crystal	case	theory	remark	lower limit of the base-10 logarithm of the rate of uptake on TiN(100) relative to that on Al₂O₃ at 250 °C	lower limit of the base-10 logarithm of the rate of uptake on TiN(100) relative to that on Al₂O₃ at 400 °C	upper-bound log10 uptake-rate ratio TiN(100)/Al₂O₃ at 250 °C	upper-bound log10 uptake-rate ratio TiN(100)/Al₂O₃ at 400 °C
pristine TiN(100) against an amorphous Al₂O₃ surface carrying 7.2 OH groups per nm²	initial uptake of MoO2Cl2 after the inhibitor butyltrihydroxysilane (100 Pa; a layer with a one-molecule gap in each cell wherever it stays), precursor gas at 10 Pa	transition-state theory on optB88-vdW//r²SCAN+rVV10 (no better than guessing on published processes)	r2SCAN+rVV10 missed its lab check on sticking probabilities; first steps on ideal surfaces, not a film's selectivity; one patch of a glass that a learned potential made; the limits are for a further step that takes 1 s or no time; the slab has a lower form; this approach missed its lab check on selectivity; uptake on Al2O3 may be too high; uptake on TiN(100) is rough	-4.8	-7.8	-2.2	-2.6